Relaxed structures from a DFT study of Be on B's site next to interstitial H in BN (P63/mmc); at the measured lattice

They can include metastable forms, forms that only their symmetry keeps from distorting, and reference structures, such as a clean host or a free molecule. Many lattices were held, and may come from another functional. Learned potentials proposed many of the starting structures, and made any amorphous part.

A supercell with the defect (83 B, 1 Be, 1 H and 84 N atoms), relaxed in r2SCAN:
169
Lattice="-8.764 6.5056 -6.661 -8.764 6.5056 6.661 8.764 6.5056 -6.661" pbc="T T T"
B -1.248 12.303 -11.66
N 0.003 11.578 -11.645
N -1.25 13.747 -11.638
B -6.253 9.409 -8.327
B -3.755 9.408 -8.334
B -1.258 9.408 -8.334
B 1.24 9.408 -8.328
B 3.741 9.414 -8.309
N -5.003 10.133 -8.33
N -2.506 10.132 -8.332
N -0.01 10.132 -8.33
N 2.488 10.134 -8.322
B -5.004 11.576 -8.325
B -2.506 11.576 -8.327
B -0.008 11.575 -8.324
N -6.254 12.299 -8.318
N -3.755 12.299 -8.323
N -1.257 12.299 -8.322
B -6.253 13.742 -8.319
B -3.755 13.744 -8.32
B -1.257 13.743 -8.32
N -5.005 14.466 -8.319
N -2.506 14.467 -8.318
B -5.004 15.911 -8.321
N -6.253 16.633 -8.326
B -2.502 10.128 -5.067
N -6.258 5.072 -4.987
N -3.754 5.071 -4.99
N -1.251 5.071 -4.99
N 1.253 5.072 -4.987
N 3.757 5.072 -4.984
N 6.262 5.072 -5.017
B -7.51 5.795 -4.987
B -5.006 5.793 -4.995
B -2.502 5.792 -5
B 0.002 5.793 -4.995
B 2.505 5.795 -4.987
B 5.007 5.798 -4.999
N -7.51 7.241 -4.989
N -5.006 7.24 -5.007
N -2.502 7.24 -5.019
N 0.002 7.24 -5.007
N 2.505 7.241 -4.988
N 5.01 7.241 -4.976
B -8.763 7.964 -4.984
B -6.26 7.963 -5.002
B -3.755 7.96 -5.029
B -1.249 7.96 -5.029
B 1.255 7.963 -5.002
B 3.758 7.964 -4.983
B 6.262 7.964 -4.979
N -8.762 9.41 -4.983
N -6.259 9.409 -5.005
N -3.755 9.408 -5.043
N -1.25 9.408 -5.043
N 1.254 9.409 -5.004
N 3.758 9.41 -4.983
B -10.015 10.132 -4.982
B -7.512 10.133 -4.993
B -5.01 10.133 -5.02
B 0.005 10.133 -5.019
B 2.506 10.132 -4.993
N -10.015 11.578 -4.987
N -7.511 11.578 -4.992
N -5.007 11.577 -5.002
N -2.502 11.573 -4.997
N 0.002 11.577 -5.002
B -8.763 12.3 -4.99
B -6.26 12.301 -4.99
B -3.758 12.303 -4.99
B -1.247 12.302 -4.99
N -8.763 13.746 -4.994
N -6.258 13.746 -4.986
N -3.754 13.745 -4.979
N -1.25 13.745 -4.98
B -10.014 14.468 -4.998
B -7.51 14.469 -4.989
B -5.006 14.469 -4.978
B -2.502 14.468 -4.973
N -10.014 15.915 -5.006
N -7.51 15.914 -4.989
N -5.006 15.914 -4.98
B -8.761 16.639 -4.993
B -6.258 16.637 -4.984
H -2.506 10.464 -2.866
N -2.507 10.044 -1.923
N 1.263 3.629 -1.661
B -6.274 5.066 -1.654
B 1.261 5.067 -1.654
N -7.522 5.793 -1.657
B -7.524 7.236 -1.657
B -2.506 7.22 -1.654
N -3.772 7.935 -1.651
N -1.24 7.935 -1.651
N -8.772 7.96 -1.657
N -6.271 7.955 -1.657
N 1.258 7.955 -1.658
B -11.27 9.406 -1.66
B -8.773 9.405 -1.66
B -6.275 9.402 -1.668
B -3.809 9.357 -1.741
B -1.204 9.358 -1.741
B 1.262 9.403 -1.668
N -12.519 10.129 -1.662
N -10.022 10.129 -1.661
N -7.524 10.127 -1.664
N -5.021 10.123 -1.686
N 0.007 10.123 -1.686
B -15.006 11.576 -1.674
B -12.516 11.574 -1.669
B -10.025 11.574 -1.669
B -7.535 11.576 -1.675
N -13.76 12.299 -1.674
N -11.271 12.299 -1.67
N -8.781 12.299 -1.674
N -6.301 12.303 -1.67
B -13.766 13.745 -1.674
B -11.271 13.744 -1.675
B -8.775 13.745 -1.674
B -6.278 13.75 -1.657
N -15.011 14.472 -1.669
N -12.518 14.47 -1.675
N -10.024 14.469 -1.675
N -7.53 14.472 -1.669
B -2.506 2.889 -1.621
B 0.01 2.908 -1.648
N -3.762 3.622 -1.639
N -1.251 3.622 -1.639
B -3.762 5.06 -1.643
B -1.25 5.06 -1.643
N -5.019 5.781 -1.643
N -2.506 5.785 -1.645
N 0.006 5.781 -1.643
B -5.029 7.218 -1.642
B 0.016 7.218 -1.642
B -5.04 11.6 -1.622
B 0.027 11.601 -1.621
B -3.788 13.751 -1.565
B -1.226 13.75 -1.564
N -5.035 14.488 -1.638
N -2.507 14.464 -1.574
N -3.853 12.339 -1.496
N -1.161 12.339 -1.495
Be -2.507 11.607 -1.397
N -2.502 2.904 1.685
B -3.754 3.626 1.679
N -6.258 5.072 1.669
N -3.754 5.072 1.674
B -7.509 5.796 1.67
B -5.006 5.795 1.671
B -2.502 5.794 1.671
N -7.51 7.241 1.674
N -5.006 7.241 1.667
N -2.503 7.241 1.663
B -8.762 7.963 1.682
B -6.259 7.964 1.672
B -3.755 7.963 1.663
N -11.266 9.408 1.685
N -8.763 9.409 1.68
N -6.259 9.409 1.671
N -3.754 9.41 1.655
B -12.518 10.13 1.682
B -10.015 10.131 1.681
B -7.511 10.132 1.676
B -5.008 10.134 1.668
B -2.502 10.132 1.661
N -7.477 5.797 4.992
B -7.499 7.245 5.005
N -8.742 7.982 5.024
